Task: estimate the r2SCAN result for orthorhombic V2NiAl2B2 [Cmmm, no. 65] ((001) biaxial strain, ε = -2%).
Answer: density of states within about 0.2 eV of the Fermi energy 0.561 states/eV per atom, strain energy 10.75 meV/atom and mean in-plane stress σ∥ (positive = tensile) -8.222 GPa